{"formula": "AlB6N7", "sg": "C2", "case": "Si substituting for B (site 3 of 3), 1 in 24", "xc": "hybrid DFT (HSE06)", "calculated widest band gap in the vicinity of the Fermi level [eV]": 4.830, "calculated E_gap (HOMO-LUMO) [eV]": 0.000}